Computed values

Task: estimate the DFT (PBE) result for Al3InSb4 (Pm-3m) (remark: doubtful: it includes the strain energy of another functional's geometry).
Answer: formation energy referenced to the Fm-3m phases of InSb and AlSb 29.69 meV/atom